Simulation summary

r2SCAN on HSE06 geometries predicts that Sc on Hf's site next to a vacancy of O in HfO2 (Pca21) (charge +2, spin 1/2, on the O site with 3 Hf at a mean 2.10 Å, about C1 symmetry) (remark: the electron may be partly the host's own) has a total net spin on hafnium atoms of -0.03 electrons, a total net spin on oxygen atoms of 1.04 electrons and a total net spin on scandium atoms of -0.01 electrons.